DFT results

Q: What does r2SCAN give for boron nitride [#216] (-1.5% [111] uniaxial strain)?
A: The energy difference ΔE with respect to the unstrained lattice is 4.455 meV/atom and the uniaxial stress (+ tensile, − compressive) is -15.72 GPa.

Q: What does r2SCAN give for SrHgSi [P63/mmc] (+2.4% uniaxial strain along [0001]) (remark: doubtful: the k-mesh, or the interpolation on it, may be too coarse; without LO-TO splitting)?
A: The highest-frequency Γ mode without LO–TO splitting is 258 cm^-1.

Task: estimate the r2SCAN result for AlMoSb [#107].
Answer: D(E) averaged from about 0.2 eV below to about 0.2 eV above E$_{F}$ 0.090 states/eV per atom

Task: estimate the MACE-MPA-0 (machine-learned potential) result for Pb$_{2}$MgAs$_{2}$ [#12].
Answer: maximum phonon frequency at Γ (simulation cell) 179.2 cm^-1

Q: What does WC give for MgZn3STe3 [Amm2]?
A: The theoretical energy gap is 0.4 eV.

Task: estimate the PBEsol result for CoNi$_{2}$Ru$_{2}$ [#71].
Answer: theoretical energy gap 0.0 eV

Q: What does HSE03 give for NbHf$_{3}$C$_{4}$ [#221] (keeping the Hf$_{3}$ZrC$_{4}$ lattice)?
A: The theoretical energy gap is 0.0 eV.

Q: What does DD-r2SCANH+SOC give for W$_{2}$BiLiO$_{8}$ [#82]?
A: The theoretical E$_{g}$ (direct) is 4.738 eV.